First-principles data

mercury tin sulfide (HgSnS) in P21/m, electrons; HSE06 + spin-orbit coupling; thermoelectric power (TEP) at 600 K with doping of 1e+18 per cubic centimetre 50 μV K⁻¹; thermoelectric power (TEP) at 600 K with doping of 1e+19 per cubic centimetre 46 μV K⁻¹; thermoelectric power (TEP) at 600 K with doping of 1e+20 per cubic centimetre -10 μV K⁻¹; thermoelectric power (TEP) at 600 K with doping of 1e+21 per cubic centimetre -68 μV K⁻¹
C18H18CoN4O6 in P-1; r²SCAN+rVV10 and HSE06; clamped-ion dielectric permittivity ε(∞) 2.80; phonon contribution to the static permittivity 0.88; real part of the refractive index 1.67; optical anisotropy Δn 0.262; normal-incidence reflectivity from ε∞ 0.064; electronic polarisability 39.2 Å³ per formula unit
holmium copper tin sulfide (Ho3CuSnS7) in P63; r²SCAN; static dielectric constant κ 15.5
MgInCr4Se8 in F-43m; r²SCAN; Cr–Se nearest-neighbor distance 2.55 Å; Mg–Se nearest-neighbor distance 2.56 Å; In–Se nearest-neighbor distance 2.62 Å
FeN in F-43m; PBEsol+U (remark: signs depend on the cell's orientation); e14 coefficient -0.49 C m⁻²
CaZn3C4O12 in R32, holes; HSE06 + spin-orbit coupling; thermoelectric power (TEP) at 600 K with doping of 1e+18 per cubic centimetre 763 μV K⁻¹; thermoelectric power (TEP) at 600 K with doping of 1e+19 per cubic centimetre 564 μV K⁻¹; thermoelectric power (TEP) at 600 K with doping of 1e+20 per cubic centimetre 368 μV K⁻¹; thermoelectric power (TEP) at 600 K with doping of 1e+21 per cubic centimetre 180 μV K⁻¹
barium strontium silicide (BaSrSi) in Pnma; r²SCAN; mean phonon frequency ⟨ω⟩ for Ba atoms 77 cm⁻¹; mean phonon frequency ⟨ω⟩ for Sr atoms 84 cm⁻¹; mean phonon frequency ⟨ω⟩ for Si atoms 180 cm⁻¹
rubidium terbium sulfide (RbTbS2) in R-3m; r²SCAN+rVV10 and r²SCAN; average LO phonon energy 35 meV
niobium vanadium oxide (Nb2VO6) in P42/mnm; r²SCAN+U and HSE06 (remark: has imaginary modes); clamped-ion dielectric permittivity ε(∞) 7.83; real part of the refractive index 2.80; optical anisotropy Δn 0.384; normal-incidence reflectivity from ε∞ 0.224; electronic polarisability 17.2 Å³ per formula unit; highest polar LO phonon frequency 768 cm⁻¹
ordered Cd0.5Zn0.5Se in Pmn21; r²SCAN + spin-orbit coupling; intrinsic carrier concentration at 900 K 6.6e+15 per cm³
copper tantalum oxide (CuTaO3) in R-3; r²SCAN + spin-orbit coupling (remark: The undoped crystal's own electrons and holes change the coefficient by 10 μV/K or more up to 10¹⁸ per cm³ at 900 K, and the second set's often at heavier doping and lower temperature too. Those values hang on the gap, and on giving electrons and holes the same relaxation time. r2SCAN usually makes a gap too narrow. HSE06 gives these bands a gap of 2.93 eV; The holes are so heavy that they may hop rather than move in bands, which the calculation assumes); σ/τ (undoped, 900 K) 0.0015 ×10¹⁸ per Ω m s
sodium copper selenide (NaCuSe) in P4/nmm, electrons; HSE06 + spin-orbit coupling; thermoelectric power (TEP) at 300 K with doping of 1e+18 per cubic centimetre -251 μV K⁻¹; thermoelectric power (TEP) at 300 K with doping of 1e+19 per cubic centimetre -93 μV K⁻¹; thermoelectric power (TEP) at 300 K with doping of 1e+20 per cubic centimetre -25 μV K⁻¹